With PBEsol on r2SCAN geometries, we obtain for the recoil ejection of Hf from the surface of initially bare amorphous HfO2, then modified (O replaced by 2 Cl: 0.8 per nm²) (kick along the outward normal to the Hf atom, which has 5 Hf-O and 1 Hf-Cl bonds to the surface and lies 1.50 Å below the highest atom, 1.19 nm² cell at 0 K) (remark: not checked against measurements; a learned potential made the glass) an energy to remove a neutral Hf atom to infinity without relaxation of 24.18 eV.

With r2SCAN meta-GGA, we obtain for the recoil ejection of MoCl2 from the surface of initially clean Mo(100) with 7.6 Cl atoms added per nm² (kick along the outward normal to the group MoCl2 as a whole with ligands that it shared with its neighbours, which has 9 Mo-Mo and 2 Cl-Mo bonds to the surface and whose Mo lies 2.03 Å below the highest atom, 0.79 nm² cell at 0 K) (remark: this method missed its lab check on differences between elements' cohesive energies) an unrelaxed removal energy of neutral MoCl<sub>2</sub> (all atoms fixed) of 8.88 eV.

Calculations on the recoil ejection of SO2 from the surface of 1L MoS<sub>2</sub> + 5.7 O nm⁻² (outward-normal kick to the whole SO<sub>2</sub> group, 2 S-O and 1 S-Mo bonds to the surface, S 1.18 Å below the highest atom, 1.40 nm² cell, 0 K) with r2SCAN+rVV10 on r2SCAN geometries (remark: not checked against measurements) yield an unrelaxed removal energy of neutral SO<sub>2</sub> (all atoms fixed) of 5.41 eV.

With PBEsol on r2SCAN geometries, we obtain for the recoil ejection of Cl from the surface of HCl-modified Ge(100) (3.1 HCl nm⁻² added to the bare p(2×2) buckled-dimer surface) (outermost Cl atom with 1 Cl-Ge bond to the surface, recoil along the outward surface normal, 1.28 nm² cell, 0 K) (remark: the same calculation in r2SCAN missed its lab check on differences between elements' cohesive energies) an energy to remove a neutral Cl atom to infinity without relaxation of 3.88 eV.

Calculations on the recoil ejection of SiHCl2 from the surface of H-passivated Si(111) (initially one H per top-layer Si) with HCl added at a coverage of 5.2 nm⁻² (whole SiHCl<sub>2</sub> group kicked along the outward surface normal, 1 Si–Si bond to the surface, group's Si atom 2.82 Å below the topmost atom, 1.15 nm² cell, 0 K) with r2SCAN+rVV10 on r2SCAN geometries (remark: the same calculation in r2SCAN missed its lab check on differences between elements' cohesive energies) yield an unrelaxed removal energy of neutral SiHCl<sub>2</sub> (all atoms fixed) of 3.24 eV.

Calculations on the recoil ejection of ZnCl from the surface of OH-terminated a-InGaZnO<sub>4</sub>, reconstructed, then dosed with HCl at 3.4 nm⁻² (ZnCl launched as a whole along the outward normal, its Zn having 2 bonds to surface O and lying 1.08 Å below the outermost atom, 1.16 nm² surface cell, T = 0 K) with HSE06 on r2SCAN geometries (remark: not checked against measurements; a learned potential made the glass) yield an unrelaxed removal energy of neutral ZnCl (all atoms fixed) of 6.26 eV.

Calculations on the recoil ejection of SiCl from the surface of β-Si3N4(0001) with 6.0 NH2 and 6.0 NH per nm², then modified (NH2 replaced by Cl: 0.7 per nm²) (SiCl launched as a whole along the outward normal, its Si having 3 bonds to surface N and lying 2.30 Å below the outermost atom, 1.50 nm² surface cell, T = 0 K) with HSE06 on r2SCAN geometries (remark: not checked against measurements) yield an unrelaxed removal energy of neutral SiCl (all atoms fixed) of 12.93 eV.

With r2SCAN meta-GGA, we obtain for the recoil ejection of SiCl from the surface of H-terminated Si<sub>0.5</sub>Ge<sub>0.5</sub>(100)-(2×1), one H per dimer atom, with Cl replacing H at 3.3 nm⁻² (SiCl kicked collectively along the outward normal, 2 Si–Si + 1 Si–Ge bonds to the surface, Si depth 2.00 Å below the top atom, cell area 1.22 nm², 0 K) (remark: not checked against measurements) an unrelaxed removal energy of neutral SiCl (all atoms fixed) of 6.26 eV.

Calculations on the recoil ejection of O from the surface of clean TiN(100) after substituting O for N at 11.2 nm⁻² (0.71 nm² slab at 0 K, outermost O launched along the outward normal, 4 bonds to substrate Ti) with RPBE on r2SCAN geometries (remark: not checked against measurements) yield an energy to remove a neutral O atom to infinity without relaxation of 8.30 eV.

With RPBE on r2SCAN geometries, we obtain for the recoil ejection of Al from the surface of initially clean Al(111) with 3.6 O atoms added per nm² (outward normal recoil of Al (6 Al-Al, 2 Al-O surface bonds, depth 0.61 Å below the top atom), cell area 0.83 nm², 0 K) (remark: the same calculation in r2SCAN missed its lab check on differences between elements' cohesive energies) an energy to remove a neutral Al atom to infinity without relaxation of 5.20 eV.

Calculations on the recoil ejection of ZrCl3 from the surface of monoclinic ZrO<sub>2</sub> (-111) slab, initially bare and then modified by exchanging O for 2 Cl (5.3 per nm²) (ZrCl<sub>3</sub> launched as a whole along the outward normal, its Zr having 3 bonds to surface Cl and lying 1.59 Å below the outermost atom, 1.33 nm² surface cell, T = 0 K) with RPBE on r2SCAN geometries (remark: not checked against measurements) yield an unrelaxed removal energy of neutral ZrCl<sub>3</sub> (all atoms fixed) of 4.97 eV.

Calculations on the recoil ejection of Si from the surface of bare CoSi2(111), ending in a Si-Co-Si trilayer (kick along the outward normal to the Si atom, which has 3 Si-Si and 3 Si-Co bonds to the surface and is outermost, 1.10 nm² cell at 0 K) with r2SCAN+rVV10 on r2SCAN geometries (remark: not checked against measurements) yield an energy to remove a neutral Si atom to infinity without relaxation of 6.42 eV.

Calculations on the recoil ejection of Ti(OH) from the surface of hydroxylated anatase TiO2(001), with 4.7 terminal OH per nm² (Ti(OH) launched as a whole along the outward normal, its Ti having 4 bonds to surface O and lying 2.25 Å below the outermost atom, 1.28 nm² surface cell, T = 0 K) with PBEsol on r2SCAN geometries (remark: not checked against measurements) yield an unrelaxed removal energy of neutral Ti(OH) (all atoms fixed) of 17.45 eV.

With r2SCAN+rVV10 on r2SCAN geometries, we obtain for the recoil ejection of Ga from the surface of clean GaN(10-10) (Ga recoil perpendicular to and away from the surface, site 0.26 Å below the outermost atom, 3 Ga–N surface bonds, cell area 0.99 nm², 0 K) (remark: not checked against measurements) an energy to remove a neutral Ga atom to infinity without relaxation of 9.19 eV.

Calculations on the recoil ejection of Zn from the surface of originally bare wurtzite ZnO(10-10) on which O has been replaced by 2 Cl at 1.5 per nm² (outward kick perpendicular to the surface on the Zn atom (2 Zn-O plus 2 Zn-Cl surface bonds, 2.85 Å below the top atom), 1.34 nm² supercell at 0 K) with r2SCAN+rVV10 on r2SCAN geometries (remark: not checked against measurements) yield an energy to remove a neutral Zn atom to infinity without relaxation of 7.38 eV.

With r2SCAN+rVV10 on r2SCAN geometries, we obtain for the recoil ejection of Cu from the surface of bare (100) face of Cu (momentum imparted at polar angle 25° from the outward normal, azimuth random among open directions, to the outermost Cu (8 Cu–Cu bonds to the surface), cell area 1.01 nm², T = 0 K) (remark: the same calculation in r2SCAN missed its lab check on differences between elements' cohesive energies) an energy to remove a neutral Cu atom to infinity without relaxation of 4.80 eV.

Calculations on the recoil ejection of WCl2 from the surface of initially clean W(110) with 4.7 Cl atoms added per nm² (kick along the outward normal to the group WCl2 as a whole with ligands that it shared with its neighbours, which has 10 W-W and 4 Cl-W bonds to the surface and whose W lies 1.83 Å below the highest atom, 0.85 nm² cell at 0 K) with r2SCAN meta-GGA (remark: this method missed its lab check on differences between elements' cohesive energies) yield an unrelaxed removal energy of neutral WCl<sub>2</sub> (all atoms fixed) of 12.25 eV.

Calculations on the recoil ejection of Mg from the surface of initially bare MgO(100), then modified (O replaced by 2 F: 5.7 per nm²) (kick along the outward normal to the Mg atom, which has 1 Mg-O and 4 Mg-F bonds to the surface and lies 0.16 Å below the highest atom, 1.41 nm² cell at 0 K) with r2SCAN+rVV10 on r2SCAN geometries (remark: not checked against measurements) yield an energy to remove a neutral Mg atom to infinity without relaxation of 12.10 eV.

With RPBE on r2SCAN geometries, we obtain for the recoil ejection of Si(OH)2 from the surface of rearranged form of amorphous SiO2 with OH, then modified (added HF: 0.7 per nm²) (kick along the outward normal to the group Si(OH)2 as a whole, which has 2 Si-O bonds to the surface and whose Si lies 2.52 Å below the highest atom, 1.45 nm² cell at 0 K) (remark: not checked against measurements; a learned potential made the glass) an unrelaxed removal energy of neutral Si(OH)<sub>2</sub> (all atoms fixed) of 9.69 eV.

With r2SCAN+rVV10 on r2SCAN geometries, we obtain for the recoil ejection of F from the surface of fluorinated rutile SnO2(110), with 4.7 terminal F and 4.7 bridging F per nm² (outermost F atom with 1 F-Sn bond to the surface, recoil along the outward surface normal, 1.29 nm² cell, 0 K) (remark: not checked against measurements; not converged with the k-mesh) an energy to remove a neutral F atom to infinity without relaxation of 4.43 eV.